[rev-vdW-DF2] Si(100)-(2×1), with one OH and one H on each dimer, and every OH on the same side of the row, band of the Mo-O stretch of O bonded to Mo and Si (mixed with the Si-O stretch of O bonded to Mo and Si; motion of the slab's own bonds; one mode per cell) at the reacting site after the step O-H* + MoO2Cl2 → O-MoO2Cl* + HCl, 1.2 nm² cell (remark: not checked against measurements; the product may have lower forms): IR intensity per cell from the dynamic dipole normal to the surface = 0.0 km/mol